c-Zr3N4 [I-43d], -1% biaxial strain in the (001) plane
functional: DFT-LDA
theoretical band gap: 0.56 eV
measured: unstrained Zr3N4 (cubic (c-Zr3N4), I-43d): band gap = 1.6 eV

TiMn2Ga [Fm-3m]
functional: DFT (PBEsol)
remark: doubtful
volume: 12.6 Å³/atom

SnSi4Ge5 [Imm2]
functional: PET-MAD-S 1.6 (machine-learned potential)
formation energy: 0.04 eV/atom

antifluorite magnesium methanide, (001) plane strained biaxially by -1.5%
functional: r2SCAN meta-GGA
static dielectric constant: 14.3

Ni2In3 [P-3m1]
functional: M06-SX
density of states within about 0.2 eV of the Fermi level: 0.238 states/eV per atom

KLiTa2O6 [Fm-3m]
functional: optPBE-vdW
electron effective mass: 0.42 m_e

Mo2WRh5 [Amm2]
functional: HSE06 hybrid DFT
density of states within about 0.4 eV of the Fermi level: 0.542 states/eV per atom
highest zone-centre vibration of the computed cell: 256.0 cm⁻¹
energy of mixing from Mo3Rh5 and W3Rh5 in the Amm2 structure: -9.220 meV/atom

Zr2CO [R3m]
functional: HSE06 hybrid DFT
density of states within about 0.2 eV of the Fermi level: 0.106 states/eV per atom

zirconium sulfocarbide [R3m]
functional: RPA@r2SCAN
formation energy: -1.56 eV/atom

CuAgGa2Se2Te2 [P1]
functional: PET-OMat-S (machine-learned potential)
volume: 26.9 Å³/atom

Li3Ga [Fm-3m]
functional: HSE12s
remark: without LO-TO splitting
highest zone-center phonon: 381 cm-1

ilmenite CdSnO3 [R-3], +1.2% biaxial strain in the (10-10) plane
functional: DFT (PBEsol)
remark: without LO-TO splitting
highest zone-center phonon: 588 cm-1